{"formula": "SnPtTe4", "case": "sheet, +3.6% biaxial strain in its plane", "xc": "RPBE", "strain-induced change in total energy [meV/atom]": 23.61, "mean normal membrane stress (tension positive) [N/m]": 1.988}
{"formula": "La2ZrTiO7", "sg": "No. 36", "case": "ε_[100] = +2%, uniaxial", "xc": "DFT-PBEsol", "strain-induced change in total energy [meV/atom]": 2.774, "σ_uniaxial (tensile > 0) [GPa]": 3.792}
{"formula": "Li2HfMoO6", "sg": "No. 146", "case": "ε_biax = -0.8% in the (0001) plane", "xc": "PET-OMat-S (machine-learned potential)", "strain-induced change in total energy [meV/atom]": 1.466, "mean biaxial stress (tension positive) [GPa]": -2.490}
{"formula": "rock-salt BaTe", "sg": "Fm-3m", "case": "+1.2% uniaxial strain along [001]", "xc": "DFT-PBEsol", "strain-induced change in total energy [meV/atom]": 1.273, "σ_uniaxial (tensile > 0) [GPa]": 0.850}
{"formula": "hexagonal copper(II) selenide", "case": "(0001) plane strained biaxially by +1.6%, remaining dimensions unchanged", "xc": "PET-OMat-S (machine-learned potential)", "strain-induced change in total energy [meV/atom]": 6.074, "mean biaxial stress (tension positive) [GPa]": 2.857}
{"formula": "TiO2", "sg": "P3121", "case": "+0.5% uniaxial strain along [11-20]", "xc": "GFN1-xTB (tight binding)", "strain-induced change in total energy [meV/atom]": 0.062, "σ_uniaxial (tensile > 0) [GPa]": 0.219}
{"formula": "GaBS2", "sg": "No. 187", "case": "ε_biax = +2.4% in the (0001) plane", "xc": "DFT (LDA)", "strain-induced change in total energy [meV/atom]": 12.22, "mean biaxial stress (tension positive) [GPa]": 5.032}
{"formula": "ferroelectric lithium tantalate", "sg": "No. 161", "case": "(0001) plane strained biaxially by +2.4%, remaining dimensions unchanged", "xc": "DFT-PBE", "strain-induced change in total energy [meV/atom]": 8.860, "mean biaxial stress (tension positive) [GPa]": 5.483}
{"formula": "Si2N2O (disilicon dinitride oxide)", "sg": "No. 36", "case": "ε_biax = +1% in the (100) plane", "xc": "PBE+D3(BJ)", "strain-induced change in total energy [meV/atom]": 1.900, "mean biaxial stress (tension positive) [GPa]": 2.536}
{"formula": "Ta5MoN6", "sg": "No. 187", "case": "ε_biax = +1.2% in the (0001) plane", "xc": "PET-MAD-S 1.6 (machine-learned potential)", "strain-induced change in total energy [meV/atom]": 6.023, "mean biaxial stress (tension positive) [GPa]": 7.407}
{"formula": "SnS2 (tin disulfide)", "case": "2D form, +3% in-plane biaxial strain", "xc": "DFT-PBEsol", "strain-induced change in total energy [meV/atom]": 18.19, "mean normal membrane stress (tension positive) [N/m]": 2.409}
{"formula": "MgZnO2", "sg": "No. 156", "case": "ε_biax = -1.5% in the (0001) plane", "xc": "DFT (LDA)", "strain-induced change in total energy [meV/atom]": 3.487, "mean biaxial stress (tension positive) [GPa]": -3.337}
{"formula": "HfTiS4", "sg": "No. 65", "case": "ε_biax = +1.5% in the (001) plane", "xc": "PET-OMAD-S (machine-learned potential)", "strain-induced change in total energy [meV/atom]": 4.065, "mean biaxial stress (tension positive) [GPa]": 2.085}
{"formula": "Cd5HgS6", "sg": "No. 8", "case": "ε_biax = +1.5% in the (001) plane", "xc": "Stillinger-Weber (force field)", "strain-induced change in total energy [meV/atom]": 4.586, "mean biaxial stress (tension positive) [GPa]": 1.932}
{"formula": "Zr3NbC4", "sg": "No. 166", "case": "ε_[1-100] = +2.4%, uniaxial", "xc": "SevenNet-0 (machine-learned potential)", "strain-induced change in total energy [meV/atom]": 7.362, "σ_uniaxial (tensile > 0) [GPa]": 7.830}
{"formula": "SnO (tin monoxide)", "case": "2D form, uniaxial ε = -1% along the shortest lattice translation", "xc": "SevenNet-l3i5 (machine-learned potential)", "strain-induced change in total energy [meV/atom]": 0.068, "in-plane uniaxial stress (+ tensile, − compressive) [N/m]": -0.059}